According to r2SCAN, the (121) surface of CaCoO3 [Pnma] has a surface energy of 0.85 J/m².
According to r2SCAN+D4, GeSbSe [Pnna] has a total magnetic moment per atom of 0.00 Bohr magnetons per atom.
At the r2SCAN level, a (1 1 0)-oriented surface of Mg₄P₆N₁₂Te [I4̄3m] shows a surface energy of 1.86 J/m².
According to r2SCAN, Fe₃Rh₂TeSe₁₂ [P2/m] has a density of 6.96 g/cm3, an energy relative to the most stable decomposition products of 32 meV/atom and an E_coh of 3.51 eV atom⁻¹.
At the r2SCAN level, SrAuIn4 [Cmcm] shows a shear modulus of 24 GPa and a Young's modulus of elasticity of 62 GPa.
At the r2SCAN+DMFT at 600 K with a fixed double counting level, Cr₂Rh₄Ga₇ [R3̄m] (double counting: fixed, bands: r2scan, kelvin: 600) shows a resistivity change with the assumed scattering rate scaled by 0.1 of 12 %, a paramagnetic PF (DMFT, 600 K) of 2.9 μW/(cm K²) and a κ_el (DMFT, PM phase, T = 600 K) of 10.7 W/m-K.
According to HSE06, zincblende MgS has an E_f of -1.57 eV atom⁻¹. When MgS (Fm-3m) is measured, the formation enthalpy is -346 kJ/mol, or -1.793 eV/atom (298.15 K).
According to r2SCAN+U, NiTiGe₂O₇ [P1] (temperature: 300) (remark: without scattering by spins) has a largest eigenvalue of κ_lat (r2SCAN+U, phonon BTE, T = 300 K) of 6.42 W/m-K, an average lattice thermal conductivity of the isotopically pure crystal at room temperature (BTE, r2SCAN+U) of 5.29 W/m-K, a lattice thermal conductivity along the a axis at room temperature from the Boltzmann transport equation with r2SCAN+U of 5.00 W/m-K, a κ_lat,b (300 K, BTE, r²SCAN+U) of 5.36 W/m-K and a phonon thermal conductivity in the c direction at room temperature from the BTE with r2SCAN+U force constants of 5.65 W/m-K.
According to PBEsol, PaRe2Ge [Fm-3m] has a total magnetic moment per atom of 0.00 Bohr magnetons per atom.
According to r2SCAN, ScZr₂Nb₅Cu₄ [P4/mmm] has a density of 7.70 g/cm3, an energy relative to the most stable decomposition products of 30 meV/atom, an E_coh of 5.34 eV atom⁻¹ and an electronic density of states at the Fermi level N(E_F) of 0.87 per eV per atom.
At the r2SCAN's harmonic phonons level, Sr₂HgWO₆ [P2₁/c] shows a zero-point renormalization of the band gap at fixed lattice parameters (r2SCAN phonons) of -336 meV and a ΔE_g(300 K) at fixed lattice parameters with r2SCAN phonons of -391 meV.
At the PBEsol level, Sc₂Ga₅O₁₀ [R3̄m] shows an E_f of -2.31 eV atom⁻¹.
According to r2SCAN, ScAl₁₆N₁₇ [Cmc2₁] has a density of 3.29 g/cm3, an energy relative to the most stable decomposition products of 27 meV/atom and an E_coh of 5.84 eV atom⁻¹.
According to HSE06, HgCd₃GeTe₆ [Cc] has a total magnetic moment per atom of 0.00 Bohr magnetons per atom.
At the Meep, on r2SCAN with the gap of HSE06 level, LiZnTiVN4 [I-4] shows an ER of the wire-grid polarizer (WGP) at 248 nm of 49.5 dB and a wire-grid polarizer transmittance at 248 nm of 40 %.
At the r2SCAN level, a (0001)-oriented surface of 24R-SiC (remark: may be polar) shows a surface energy of 4.23 J/m². In the lab, SiC (phase not stated) shows a mean surface energy of 2.8 J/m² (ceramic).
At the r2SCAN level, a (1 0 0)-oriented surface of CsTlP₂S₆ [Imm2] shows a surface energy of 0.12 J/m².
According to r2SCAN+rVV10, Cd₃Si₆As₈ [P4₃32] has an E_f of -0.15 eV atom⁻¹.
At the r2SCAN+rVV10 level, Au₂SiTe₃ [Cmc2₁] shows a total magnetic moment per atom of 0.00 Bohr magnetons per atom.
At the r2SCAN level, a (1 1 0)-oriented surface of AgScO₂ [Pna2₁] shows an ionization energy of 5.68 eV.
At the r2SCAN level, ScTiSbO₆ [P312] shows an E_f of -2.76 eV atom⁻¹.
According to r2SCAN, Tb₂Ni₆ZnAl₈Si [Cmmm] has a r2SCAN resistivity of a square wire of width 8 nm at room temperature of 13.4 uOhm cm.
According to HSE06, BeCN₂ [Cc] has a calculated direct gap E_g^dir of 3.38 eV.
At the r2SCAN level, AlSbO4 [Pbcn] shows a total magnetic moment per atom of 0.00 Bohr magnetons per atom.